Simulation summary

Q: What does HSE06 give for the (010) facet of La₅RuSn₂ [Pbam] (6.2 Å film)?
A: The work function is 2.82 eV.

Task: estimate the SevenNet-l3i5 (machine-learned potential) result for Pt₂Si₂Th [Fmmm].
Answer: elastic constant C44 61.59 GPa, Poisson's ratio (Hill average) 0.371, longitudinal speed of sound in a polycrystal 4.131 km/s, transverse speed of sound in a polycrystal 1.870 km/s and elastic Debye temperature 238.9 K

Q: What does SCAN+rVV10 give for a F_O center (5-fold site) in CrLiO₄Rb [P31c] (1 in 24)?
A: The net spin moment of the cell is 1 μB and the largest spin moment on one atom is 0.933 μB.

Task: estimate the LDA result for the (110) facet of CrN₅Ti₄ [I4/mmm] (8.4 Å film) (remark: not the ground state; doubtful: it includes the strain energy of another functional's geometry).
Answer: surface energy 1.47 J/m2

Q: What does MS2 give for a Si_Se center (site 2 of 4) in 4Hc-tantalum(IV) selenide (12.5% Si)?
A: The density of states within about 0.4 eV of the Fermi level is 0.599 states/eV per atom.

Task: estimate the PBEsol result for CoFe₃Mn₃ [R3m] (remark: not the ground state).
Answer: lattice constant a 2.426 Å, lattice constant c 41.74 Å, density 9.163 g/cm³, mean distance to the nearest neighbour 2.419 Å and shortest distance between two atoms 2.403 Å

Q: What does r²SCAN give for a two-dimensional (2D) nanosheet of Al₂Se₅ [C2/m] (4 layers)?
A: The electron affinity is 3.86 eV.

Task: estimate the PBEsol result for LaRu2Sb2 [Fmmm] (remark: doubtful: it relaxed to a cell whose proportions differ from the given one's by over 8%).
Answer: volume 21.5 Å³/atom

Task: estimate the r²SCAN result for a B_C center (site 1 of 3) in C₃Ge₃Si₅Sn [Pmm2] (1 in 12).
Answer: lattice constant a 3.533 Å, lattice constant b 3.563 Å, lattice constant c 15.53 Å, mean distance from the doped site to its 4 nearest neighbours 2.146 Å and change in volume per atom 0.382 %

Task: estimate the PET-MAD-S 1.6 (machine-learned potential) result for the (100) surface of B5P2AsSb2 [C2] (3.8 Å film).
Answer: surface energy 1.63 J/m2

Q: What does HSE06 give for the (010) facet of ordered Mg₀.₅Cd₀.₅Te [Cm] (6.9 Å film)?
A: The calculated band gap is 2.75 eV.

Q: What does r²SCAN+SOC give for the (100) facet of Ag₂Al₂Sr [I4/mmm] (4.3 Å film)?
A: The work function is 3.34 eV.